PBE+D3(BJ) run on 1T-PtSe2, ε = -3% along [1-100], all other strain components zero finished: frequency of the lowest Γ-point optical mode (negative values denote imaginary frequencies) = 159.2 cm-1
r2SCAN run on TiW (Pm-3m, No. 221), -2.4% [111] uniaxial strain finished: frequency of the lowest Γ-point optical mode (negative values denote imaginary frequencies) = 247.4 cm-1
PBE+D3(BJ) run on HfPtSe4 (P2/m) finished: frequency of the lowest Γ-point optical mode (negative values denote imaginary frequencies) = -83.39 cm-1
PBE run on GeS, 2D sheet (remark: doubtful: it relaxed to a cell whose proportions differ from the given one's by over 8%) finished: frequency of the lowest Γ-point optical mode (negative values denote imaginary frequencies) = 87.58 cm-1
CHGNet 0.3.0 (machine-learned potential) run on InCrF4 (P-43m) finished: frequency of the lowest Γ-point optical mode (negative values denote imaginary frequencies) = -128.0 cm-1
PBEsol run on wurtzite CdSe (P6_3mc, No. 186) finished: frequency of the lowest Γ-point optical mode (negative values denote imaginary frequencies) = 29.81 cm-1
PET-OMAD-S (machine-learned potential) run on NaTl-type LiZn finished: frequency of the lowest Γ-point optical mode (negative values denote imaginary frequencies) = 147.9 cm-1
PBE run on InAl3P2As2 (Pmm2, No. 25), fixed GaAl3P2As2 cell finished: frequency of the lowest Γ-point optical mode (negative values denote imaginary frequencies) = 58.86 cm-1, mean electronic dielectric constant ε_∞ = 9.310, n_∞ (orientational average) = 3.051
EAM (force field) run on PtNiCu2 (C2/m, No. 12) finished: frequency of the lowest Γ-point optical mode (negative values denote imaginary frequencies) = 97.17 cm-1
SevenNet-0 (machine-learned potential) run on TiAg3 (Pm-3m, No. 221) finished: frequency of the lowest Γ-point optical mode (negative values denote imaginary frequencies) = 101.0 cm-1
MACE-MPA-0+D3(BJ) (machine-learned potential) run on cubic LaAlO3, (001) plane strained biaxially by +2.25% finished: frequency of the lowest Γ-point optical mode (negative values denote imaginary frequencies) = 110.6 cm-1
PBE run on BaTiO3 (Amm2) finished: frequency of the lowest Γ-point optical mode (negative values denote imaginary frequencies) = -50.68 cm-1, mean electronic dielectric constant ε_∞ = 5.561, n_∞ (orientational average) = 2.358; vs expt.: refractive index = 2.395 (orthorhombic, at 589 nm, least principal value); BaTiO3 (P4mm): electronic permittivity = 5.8 (square of refractive index)
PET-OMat-S (machine-learned potential) run on Ge3N2P2 (P2_1/m, No. 11) finished: frequency of the lowest Γ-point optical mode (negative values denote imaginary frequencies) = -85.80 cm-1
PET-MAD-S 1.6 (machine-learned potential) run on InGaN2 (P3m1, No. 156), (10-10) plane strained biaxially by +1.5% finished: frequency of the lowest Γ-point optical mode (negative values denote imaginary frequencies) = 110.6 cm-1
PBE run on InAl5As6 (P31m, No. 157) finished: frequency of the lowest Γ-point optical mode (negative values denote imaginary frequencies) = 61.68 cm-1, mean electronic dielectric constant ε_∞ = 10.11, n_∞ (orientational average) = 3.180
LDA run on HfSe2, 2D sheet, biaxial strain ε_∥ = -0.8% finished: frequency of the lowest Γ-point optical mode (negative values denote imaginary frequencies) = 95.09 cm-1